Computed values

r2SCAN predicts that Sc$_2$Ni$_3$Ge$_5$(010) surface [Cmc2$_1$, No. 36] (spin-restricted) has a work function of 4.3 eV.
r2SCAN gives LiTi$_2$Ir$_3$(10-12) surface [P-3m1, No. 164] a work function of 3.6 eV.
r2SCAN gives YNiSn(101) surface [Pnma, No. 62] (spin-restricted) a work function of 3.2 eV.
r2SCAN+rVV10 predicts that α-Ti$_2$Se(100) surface has a work function of 4.0 eV.
r2SCAN+rVV10 predicts that Sc$_2$RhGa(311) surface [Fm-3m, No. 225] has a work function of 3.5 eV.
r2SCAN gives Fe$_3$Al$_2$Si$_4$(011) surface [Cmcm, No. 63] (spin-restricted) a work function of 4.5 eV.
r2SCAN predicts that CeZn$_2$Al$_2$(100) surface [I4/mmm, No. 139] has a work function of 3.9 eV.
r2SCAN gives the (110) surface of BaAg2Ge2 [I4/mmm] a work function of 3.5 eV.
r2SCAN+rVV10 gives TaMoN(001) surface [P4/nmm, No. 129] a work function of 2.8 eV.
r2SCAN predicts that tetragonal tungsten bronze Ba$_3$Ta$_5$O$_{15}$(110) surface has a work function of 1.8 eV.
r2SCAN gives Ca$_2$Al$_3$Ge(01-15) surface [R-3m, No. 166] a work function of 3.4 eV.
r2SCAN predicts that CuSc$_{16}$Ge$_7$Se$_{32}$(100) surface [P-43m, No. 215] has a work function of 4.8 eV.
r2SCAN gives LaMg$_2$Ni$_9$(10-11) surface [R-3m, No. 166] a work function of 3.2 eV.
r2SCAN predicts that TaRu$_2$Pt(221) surface [P4/mmm, No. 123] has a work function of 4.6 eV.
r2SCAN predicts that the (11-20) surface of Pd2BiTe [P-6m2] has a work function of 4.6 eV.
r2SCAN+rVV10 predicts that CuAl2-type Zr$_2$Ni(310) surface (spin-restricted) has a work function of 3.8 eV.